Relaxed structures from a DFT study of the reaction C2H5* + H* → C2H6(g) (recombinative desorption) at two top atoms that face each other across a trough (Al-C2H5 and Sb-H) on otherwise clean AlSb(110)

They can include metastable forms and reference structures, such as a clean host or a free molecule. Learned potentials proposed many of the starting structures, and made any amorphous part.

A slab (Al30C2H18Sb30), relaxed in r2SCAN+rVV10 with the first 24 atoms held:
80
Lattice="13.0637 0 0 0 12.3166 0 0 0 27.5" pbc="T T F"
H 2.177 3.626 6
H 6.532 3.626 6
H 10.886 3.626 6
H 2.177 9.784 6
H 6.532 9.784 6
H 10.886 9.784 6
H 0 0.912 6.114
H 4.355 0.912 6.114
H 8.709 0.912 6.114
H 0 7.071 6.114
H 4.355 7.071 6.114
H 8.709 7.071 6.114
Al 0 0 7.404
Al 4.355 0 7.404
Al 8.709 0 7.404
Sb 2.177 4.619 7.404
Sb 6.532 4.619 7.404
Sb 10.886 4.619 7.404
Al 0 6.158 7.404
Al 4.355 6.158 7.404
Al 8.709 6.158 7.404
Sb 2.177 10.777 7.404
Sb 6.532 10.777 7.404
Sb 10.886 10.777 7.404
Al 2.184 9.142 9.523
Al 6.523 9.155 9.546
Al 10.887 9.153 9.545
Sb 4.358 1.473 9.599
Sb 8.71 1.459 9.607
Sb 13.06 1.471 9.599
Al 2.177 3.009 9.556
Al 6.54 3.009 9.552
Al 10.88 3.008 9.551
Sb 0.001 7.616 9.615
Sb 4.356 7.605 9.62
Sb 8.707 7.627 9.606
Sb 6.544 4.533 11.749
Sb 2.18 10.688 11.71
Al 4.37 12.227 11.735
Al 13.048 12.213 11.727
Sb 2.182 4.52 11.768
Sb 10.873 4.54 11.751
Al 0.001 6.067 11.772
Al 4.363 6.073 11.792
Al 8.703 6.101 11.771
Sb 6.533 10.666 11.765
Sb 10.879 10.661 11.765
Al 8.706 12.222 11.754
Sb 13.057 1.533 13.844
Al 2.228 9.049 13.826
Sb 8.696 1.496 13.899
Sb 4.374 1.55 13.856
Al 6.551 3.113 14.035
Al 10.863 3.063 13.999
Sb 4.378 7.526 14.008
Sb 8.693 7.633 13.977
Sb 13.056 7.604 13.975
Al 6.482 9.162 14.006
Al 10.885 9.169 14.013
Al 2.179 3.091 14.06
Al 0.039 5.526 15.637
Al 8.66 5.555 15.637
Al 8.711 11.806 15.585
Al 4.607 11.93 15.575
Al 12.827 11.915 15.562
Sb 2.185 10.823 15.899
Al 4.34 5.959 16.225
Sb 2.202 4.29 16.397
Sb 6.495 4.313 16.382
Sb 10.876 4.307 16.358
Sb 6.584 10.467 16.4
Sb 10.844 10.465 16.405
H 2.173 9.802 17.254
H 3.366 7.765 17.71
H 5.111 7.889 17.7
C 4.287 7.17 17.787
C 4.343 6.464 19.145
H 3.514 5.762 19.268
H 5.266 5.888 19.255
H 4.3 7.169 19.98
